Q: What does PBEsol give for silver replacing beryllium in BeLa3PS4 in P-43m (sublattice concentration 1/4)?
A: The a-axis length is 6.115 Å, the mean distance between the dopant and its 4 nearest neighbours is 2.393 Å and the per-atom volume change ΔV/V0 is 2.071 %.

Q: What does rev-vdW-DF2 give for tantalum replacing molybdenum in WMoTe4 in P-6m2 (doped at 1 in 4, biaxially strained by -1.5% in the (0001) plane)?
A: The a-axis length is 3.496 Å, the lattice parameter c is 14.16 Å, the mean distance between the dopant and its 6 nearest neighbours is 2.764 Å and the per-atom volume change ΔV/V0 is -0.061 %.

Q: What does PBE give for PdCuIn4 in I422?
A: The a-axis length is 6.692 Å, the lattice parameter c is 5.539 Å, the mass density is 8.423 g cm⁻³, the average nearest-neighbor distance ⟨dNN⟩ is 2.834 Å and the average distance from Cu to its 10 nearest neighbors is 2.847 Å.

Task: estimate the r²SCAN result for rock-salt InP.
Answer: a-axis length 5.494 Å

Q: What does PBEsol give for bismuth replacing silicon in thortveitite-type In2Si2O7 (sublattice concentration 1/6)?
A: The a-axis length is 6.604 Å, the unit-cell parameter b is 8.875 Å, the lattice parameter c is 4.828 Å, the mean distance between the dopant and its 4 nearest neighbours is 2.071 Å and the per-atom volume change ΔV/V0 is 3.693 %.

Task: estimate the PBE result for Sn substituting for Ge in NaAlGe in P4/nmm (1 in 8).
Answer: a-axis length 4.218 Å, lattice parameter c 7.519 Å, mean distance between the dopant and its 4 nearest neighbours 2.807 Å and per-atom volume change ΔV/V0 2.295 %

Q: What does PBE give for sulfur replacing phosphorus (next to 3 Al and 1 Ga) in Ga2Al3P2As3 in Cm (x_S = 12.5%)?
A: The a-axis length is 20.81 Å, the unit-cell parameter b is 3.985 Å, the lattice parameter c is 5.643 Å, the mean distance between the dopant and its 4 nearest neighbours is 2.477 Å and the per-atom volume change ΔV/V0 is 0.362 %.

Q: What does rev-vdW-DF2 give for WPtS3Te in P3m1?
A: The a-axis length is 3.384 Å and the lattice parameter c is 12.35 Å.

Q: What does r²SCAN give for oxygen replacing nitrogen (next to 1 Ga) in Sr6AlGaN6 in P-6 (sublattice concentration 1/12)?
A: The a-axis length is 7.619 Å, the lattice parameter c is 5.353 Å, the average distance from the dopant atom to the nearest neighboring atom is 1.928 Å and the per-atom volume change ΔV/V0 is 0.348 %.

Q: What does PBE give for TaNb4N5 in P-6m2?
A: The a-axis length is 2.958 Å and the lattice parameter c is 14.43 Å.

Task: estimate the PBEsol result for Ta2AsP in Imm2.
Answer: a-axis length 3.350 Å, unit-cell parameter b 3.391 Å and lattice parameter c 11.45 Å

Q: What does PBE give for niobium replacing tungsten (site 2 of 3) in WMoSi4 in P2 (sublattice concentration 1/6)?
A: The a-axis length is 4.632 Å, the unit-cell parameter b is 6.604 Å, the lattice parameter c is 8.038 Å, the mean distance between the dopant and its 10 nearest neighbours is 2.649 Å and the per-atom volume change ΔV/V0 is 0.610 %.

Task: estimate the PBE result for InScS3 in P63/mmc.
Answer: a-axis length 4.156 Å, lattice parameter c 15.72 Å, mass density 3.615 g cm⁻³, average nearest-neighbor distance ⟨dNN⟩ 2.554 Å and shortest nearest-neighbor distance 2.400 Å

Q: What does PBEsol give for Al2GaAs3 in P3m1?
A: The a-axis length is 4.022 Å, the lattice parameter c is 9.844 Å, the mass density is 4.195 g cm⁻³, the average nearest-neighbor distance ⟨dNN⟩ is 2.461 Å and the shortest nearest-neighbor distance is 2.459 Å.

Task: estimate the PBE result for Y substituting for La (7-fold site) in La2Ti2O7 in Cmc21 (1 in 8).
Answer: a-axis length 3.881 Å, unit-cell parameter b 25.87 Å, lattice parameter c 5.635 Å, mean distance between the dopant and its 7 nearest neighbours 2.376 Å and per-atom volume change ΔV/V0 -1.210 %

Q: What does PBE+D3(BJ) give for chlorine replacing sulfur in demicheleite-(I) (BiSI) in Pnma (sublattice concentration 1/8)?
A: The a-axis length is 8.396 Å, the unit-cell parameter b is 4.213 Å, the lattice parameter c is 10.12 Å, the mean distance between the dopant and its 3 nearest neighbours is 2.891 Å and the per-atom volume change ΔV/V0 is 0.091 %.